Calculated properties

LAK on r2SCAN geometries predicts that an In atom (neighbours O at 2.04, 2.10, 2.14, 2.15 and 2.23 Å; nearest metal Ga at 3.01 Å; 4.62 Å from the defect) at an O vacancy (charge +1; the missing O was bonded to 1 In and 2 Ga; nearest metals Ga at 1.8 Å, Ga at 1.8 Å, In at 2.5 Å, Ga at 3.0 Å and Zn at 3.2 Å) in non-crystalline In–Ga–Zn oxide with [In]:[Ga]:[Zn] = 1:3:2 (remark: a learned potential made the glass; this form is never the stable one in HSE06) has a l = 0 component of the spin population in the atom's PAW augmentation sphere of 0.001 electrons, a np↑ − np↓ within the atomic PAW sphere of 0.001 electrons and a d component of the site-projected spin magnetisation (PAW sphere) of 0.001 electrons.

HSE06 on r2SCAN geometries predicts that an In atom (neighbours O at 2.07, 2.07, 2.12, 2.20 and 2.26 Å; nearest metal Zn at 2.78 Å; 2.59 Å from the defect) at an O vacancy (charge +1; the missing O was bonded to 2 In, 1 Ga and 1 Zn; nearest metals Ga at 2.1 Å, In at 2.1 Å, Zn at 2.6 Å, In at 2.6 Å and Zn at 3.5 Å) in amorphous InGaZnO4 of low density (4.75 g/cm³) (remark: a learned potential made the glass; this form is never the stable one in HSE06) has a l = 0 component of the spin population in the atom's PAW augmentation sphere of 0.003 electrons, a np↑ − np↓ within the atomic PAW sphere of 0.001 electrons and a d component of the site-projected spin magnetisation (PAW sphere) of 0.001 electrons.

LAK on r2SCAN geometries gives an O atom (neighbours Ga at 1.84 Å (which has 4 O), Ga at 1.87 Å (5 O), Ga at 1.96 Å (3 O); 2.93 Å from the defect) at an O vacancy holding one H (charge 0; as H on metal; the missing O was bonded to 3 Ga; nearest metals Ga at 1.8 Å, Ga at 2.0 Å, Ga at 2.1 Å, Ga at 3.2 Å and Ga at 3.4 Å) in a-GaZnO (Ga:Zn = 5:1) (remark: a learned potential made the glass; it may ionize in a larger cell; this form is never the stable one in HSE06) a l = 0 component of the spin population in the atom's PAW augmentation sphere of 0.013 electrons and a np↑ − np↓ within the atomic PAW sphere of 0.037 electrons.

HSE06 on r2SCAN geometries predicts that an O atom (neighbours Ga at 1.82 Å (which has 3 O), In at 2.15 Å (5 O), In at 2.24 Å (6 O), In at 2.37 Å (6 O); 4.18 Å from the defect) at an O vacancy holding one H (charge 0; as H on metal; the missing O was bonded to 3 In and 1 Ga; nearest metals In at 2.1 Å, In at 2.4 Å, Ga at 2.6 Å, In at 3.0 Å and In at 3.0 Å) in non-crystalline In–Ga–Zn oxide with [In]:[Ga]:[Zn] = 4:1:1 (remark: a learned potential made the glass; this form is never the stable one in HSE06) has a l = 0 component of the spin population in the atom's PAW augmentation sphere of 0.004 electrons and a np↑ − np↓ within the atomic PAW sphere of 0.050 electrons.

DFT-r2SCAN gives a Ga atom (neighbours O at 1.81, 1.83 and 1.90 Å; nearest metal Ga at 2.88 Å; 1.77 Å from the defect) with the most spin in its sphere at an O vacancy (charge +1; the missing O was bonded to 1 In and 2 Ga; nearest metals Ga at 1.8 Å, Ga at 1.9 Å, In at 2.3 Å, In at 3.5 Å and Ga at 3.6 Å) in a-InGaO (In:Ga = 1:1) (remark: a learned potential made the glass; this form is never the stable one in HSE06) a l = 0 component of the spin population in the atom's PAW augmentation sphere of 0.057 electrons, a np↑ − np↓ within the atomic PAW sphere of 0.081 electrons and a d component of the site-projected spin magnetisation (PAW sphere) of 0.012 electrons.

HSE06 on r2SCAN geometries predicts that a Ga atom (neighbours O at 1.85, 1.89, 1.93 and 1.97 Å; nearest metal Ga at 2.87 Å; 2.0 Å from the defect) at an O vacancy (charge +1; the missing O was bonded to 3 Ga; nearest metals Ga at 1.7 Å, Ga at 2.0 Å, Ga at 2.3 Å, Ga at 3.1 Å and Ga at 3.6 Å) in amorphous form of Ga2O3 (remark: a learned potential made the glass; this form is never the stable one in HSE06) has a l = 0 component of the spin population in the atom's PAW augmentation sphere of 0.013 electrons, a np↑ − np↓ within the atomic PAW sphere of 0.017 electrons and a d component of the site-projected spin magnetisation (PAW sphere) of 0.011 electrons.

LAK on r2SCAN geometries gives an In atom (neighbours O at 2.04, 2.11, 2.16, 2.16 and 2.18 Å; nearest metal Ga at 3.09 Å; 2.27 Å from the defect) at an O vacancy (charge +1; the missing O was bonded to 2 In and 2 Ga; nearest metals In at 1.8 Å, Ga at 2.0 Å, In at 2.3 Å, Ga at 2.8 Å and Ga at 3.4 Å) in a-InGaO (In:Ga = 2:1) (remark: a learned potential made the glass; it may ionize in a larger cell; this form is never the stable one in HSE06) a l = 0 component of the spin population in the atom's PAW augmentation sphere of 0.011 electrons, a np↑ − np↓ within the atomic PAW sphere of 0.013 electrons and a d component of the site-projected spin magnetisation (PAW sphere) of 0.008 electrons.

DFT-r2SCAN gives an In atom (neighbours O at 2.08, 2.11, 2.13, 2.20 and 2.34 Å; H at 2.01 Å; nearest metal Zn at 3.12 Å; 2.01 Å from the defect) at an O vacancy holding two H (charge +1; as two H on metals; the missing O was bonded to 2 In, 1 Ga and 1 Zn; nearest metals In at 2.1 Å, In at 2.1 Å, Ga at 2.3 Å, Zn at 2.8 Å and Ga at 3.3 Å) in non-crystalline In–Ga–Zn oxide with [In]:[Ga]:[Zn] = 3:1:2 (remark: a learned potential made the glass; this form is never the stable one in HSE06) a l = 0 component of the spin population in the atom's PAW augmentation sphere of -0.002 electrons, a np↑ − np↓ within the atomic PAW sphere of -0.002 electrons and a d component of the site-projected spin magnetisation (PAW sphere) of -0.001 electrons.

DFT-r2SCAN predicts that an O atom (neighbours Zn at 2.02 Å (which has 4 O), In at 2.08 Å (4 O), In at 2.11 Å (4 O), In at 2.25 Å (6 O); 2.39 Å from the defect) at an O vacancy (charge +1; the missing O was bonded to 3 In and 1 Zn; nearest metals In at 1.4 Å, In at 2.5 Å, In at 2.6 Å, Zn at 2.6 Å and Zn at 3.6 Å) in amorphous In-Ga-Zn oxide (In:Ga:Zn = 2:1:1) (remark: a learned potential made the glass; it may ionize in a larger cell; this form is never the stable one in HSE06) has a l = 0 component of the spin population in the atom's PAW augmentation sphere of 0.010 electrons and a np↑ − np↓ within the atomic PAW sphere of 0.048 electrons.

LAK on r2SCAN geometries gives a Ga atom (neighbours O at 1.88, 1.93 and 1.97 Å; H at 1.84 Å; nearest metal Ga at 2.93 Å; 1.84 Å from the defect) with the most spin in its sphere at an O vacancy holding one H (charge 0; as H on metal; the missing O was bonded to 2 Ga and 2 Zn; nearest metals Ga at 1.9 Å, Zn at 2.1 Å, Ga at 2.1 Å, Zn at 3.2 Å and Ga at 3.2 Å) in amorphous Ga-Zn oxide (Ga:Zn = 2:1) (remark: a learned potential made the glass; this form is never the stable one in HSE06) a l = 0 component of the spin population in the atom's PAW augmentation sphere of 0.121 electrons, a np↑ − np↓ within the atomic PAW sphere of 0.102 electrons and a d component of the site-projected spin magnetisation (PAW sphere) of 0.003 electrons.

HSE06 on r2SCAN geometries gives a Zn atom (neighbours O at 1.96, 1.96, 2.02 and 2.06 Å; nearest metal Zn at 2.79 Å; 4.03 Å from the defect) at an O vacancy (charge +1; the missing O was bonded to 2 Ga and 1 Zn; nearest metals Zn at 1.8 Å, Ga at 1.9 Å, Ga at 2.3 Å, Zn at 2.8 Å and Ga at 3.4 Å) in a-GaZnO (Ga:Zn = 1:2) (remark: a learned potential made the glass; it may ionize in a larger cell; this form is never the stable one in HSE06) a l = 0 component of the spin population in the atom's PAW augmentation sphere of 0.005 electrons, a np↑ − np↓ within the atomic PAW sphere of 0.002 electrons and a d component of the site-projected spin magnetisation (PAW sphere) of 0.002 electrons.

DFT-r2SCAN predicts that an H atom (neighbours Zn at 1.62 Å (which has 3 O), Zn at 1.64 Å (3 O); nearest O at 2.60 and 2.81 Å) at an O vacancy holding one H (charge 0; as H on metal; the missing O was bonded to 3 Zn; nearest metals Zn at 1.6 Å, Zn at 1.7 Å, Zn at 2.8 Å, Zn at 3.1 Å and In at 3.2 Å) in a-InZnO (In:Zn = 1:2) (remark: a learned potential made the glass; this form is never the stable one in HSE06) has a l = 0 component of the spin population in the atom's PAW augmentation sphere of 0.002 electrons.